Computed values

HSE06 gives AgInRuH6 (P312) a theoretical lowest direct band-gap energy E_dir of 2.761 eV.
HSE06 gives ordered Sn0.2Ge0.6Si0.2 (#44) an E_form of 0.1 eV per atom.
r²SCAN gives BaRu2Sn (R-3m) a minimum optical phonon frequency ω_min at the Γ point (imaginary modes negative) of 43.60 cm⁻¹.
r²SCAN predicts that Lu2CrO6 (I-42m) (+3% shear strain between [110] and [001]) has a minimum optical phonon frequency ω_min at the Γ point (imaginary modes negative) of 73.70 cm⁻¹, a mean high-frequency relative permittivity of 4.296 and a static refractive index n(0) averaged over directions of 2.073.
PBEsol+SOC predicts that VNi2Pd (#123) has a magnetic moment per atom of 0.3 μB per atom.
HSE06 gives Cd2Si2BiAs3 (#5) a CBM effective mass of 0.05 m_0.
HSE06 gives B4P2AsSb (#160) (at 6 GPa) a theoretical energy band gap of 0.8 eV.
AM05 gives ordered Ti2Mg0.5Cd0.5 (#65) (remark: doubtful: it includes the strain energy of another functional's geometry) a mixing enthalpy with respect to I4/mmm Ti2Mg and I4/mmm Ti2Cd of -26.99 meV per atom.
rVV10 predicts that ordered ZrS1.5Te0.5 (#156) (with the lattice vectors of Pt2S3Te) has a D(E) averaged from about 0.2 eV below to about 0.2 eV above EF of 0.231 states/eV per atom.
HSE12s gives MgHfPtZn (#216) (biaxial ε∥ = -0.75%, (001) plane) an atomic volume of 17 A^3/atom.
PBEsol gives ordered Sn0.25Si0.75 (#63) an atomic volume of 23 A^3/atom.
PET-OMAD-S+D3(BJ) (machine-learned potential) gives Mg6ZrO8 (#225) a minimum optical phonon frequency ω_min at the Γ point (imaginary modes negative) of 168.3 cm⁻¹, an average lattice thermal conductivity at 300 K of 11.75 W m-1 K-1 and a lattice thermal conductivity (κxx + κyy + κzz)/3 at 300 K with one isotope per element of 12.01 W m-1 K-1.
r²SCAN gives ordered Ge0.25Si0.75 (#115) (biaxial ε∥ = +0.75%, (001) plane) (remark: doubtful: two programs disagree under PBEsol) an average lattice thermal conductivity at 300 K of 84.19 W m-1 K-1 and a lattice thermal conductivity in the c direction at 300 K of 70.81 W m-1 K-1. When Ge0.25Si0.75 (alloy, amorphous) is measured, the thermal conductivity is 0.76 W/(m K) (298 K, cross-plane, sputtered film) and the thermal conductivity is 0.76 W/(m K) (298 K, sputtered film, out-of-plane).
PBEsol gives SnHg4Se5 (#82) a hole effective mass mh* harmonically averaged over directions of 1.801 m_0, a Hill shear modulus of 2.05 GPa, an aggregate Young's modulus Y (VRH) of 6.05 GPa, an elastic stiffness coefficient c11 of 47.82 GPa and an elastic stiffness coefficient c12 of 43.09 GPa.
r²SCAN predicts that AgMgZnGaS4 (#82) has a hole effective mass mh* harmonically averaged over directions of 0.737 m_0, a max. Γ phonon freq. (computed cell) of 356.4 cm⁻¹ and a mixing enthalpy with respect to I-42m AgZn2GaS4 and I-42m AgMg2GaS4 of 0.126 meV per atom.
AM05 gives WAlS4 (#65) an atomic volume of 19 A^3/atom.
HSE06 predicts that SrCaLi2HfSe5 (#8) has an average nearest-neighbor distance around Sr (CN = 7) of 3.164 Å and an average nearest-neighbor distance around Ca (CN = 7) of 3.076 Å.
PBEsol+SOC predicts that CoNi3In4 (Im-3m) has a magnetic moment per atom of 0.1 μB per atom.
HSE06 gives Mg3Hf2TiIr3Ga3 (#44) (+3.6% biaxial strain in (001), no Poisson relaxation) a theoretical energy band gap of 1.3 eV.
PBEsol predicts that TaNb2TiC4 (#156) (remark: doubtful: the cell is unstable against strain in DFT) has an elastic stiffness coefficient c11 of 238.8 GPa, an elastic stiffness coefficient c12 of 356.8 GPa, an elastic stiffness coefficient c13 of 64.99 GPa, an elastic stiffness coefficient c33 of 356.4 GPa and an elastic stiffness coefficient c44 of 73.72 GPa.
PET-MAD-S 1.6 (machine-learned potential) predicts that Mg2YPd3 (#123) has an elastic stiffness coefficient c44 of 36.85 GPa, a Poisson's ratio (Hill) of 0.334, a longitudinal wave velocity of the polycrystalline aggregate of 4.180 km s⁻¹, a polycrystalline transverse sound velocity of 2.089 km s⁻¹ and a Debye temperature ΘD from the average sound velocity of 267.3 K.
PET-OMat-S (machine-learned potential) predicts that ScAgGa (#187) has an atomic volume of 19 A^3/atom.
PBE0 predicts that NiPdAg2O4 (#10) (+2% biaxial strain in (001), no Poisson relaxation) has a theoretical energy band gap of 2.3 eV.
PBEsol predicts that Fr2LuAgBr6 (#225) has a minimum optical phonon frequency ω_min at the Γ point (imaginary modes negative) of 20.28 cm⁻¹, a mean high-frequency relative permittivity of 3.924, a static refractive index n(0) averaged over directions of 1.981 and a ne − no of 0.000.
r²SCAN+D4 predicts that CaMg2P2O8 (R-3) has a minimum optical phonon frequency ω_min at the Γ point (imaginary modes negative) of -35.47 cm⁻¹, a mean high-frequency relative permittivity of 2.820, a static refractive index n(0) averaged over directions of 1.679 and a ne − no of -0.004.
RPA@r²SCAN gives Ta2PtAl3 (#156) an E_form of -0.3 eV per atom.
HSE12 gives RbSnP (#160) an atomic volume of 31 A^3/atom.
r²SCAN gives In4BP2As3 (#160) a D(E) averaged from about 0.2 eV below to about 0.2 eV above EF of 0.035 states/eV per atom.
PET-OMat-S (machine-learned potential) gives Mo3Co3Al2 (#155) a minimum optical phonon frequency ω_min at the Γ point (imaginary modes negative) of 57.72 cm⁻¹.
PBE0 predicts that Be2ZnSSe2 (#36) has an atomic volume of 18 A^3/atom.
HSE06 predicts that Ba2RuAlO6 (#225) (+4.5% shear, axes [110] and [001]) (remark: not the ground state) has a magnetic moment per atom of 0.3 μB per atom.
AM05 gives Mg3Zn3GeSe8 (#12) a D(E) averaged from about 0.4 eV below to about 0.4 eV above EF of 0.293 states/eV per atom.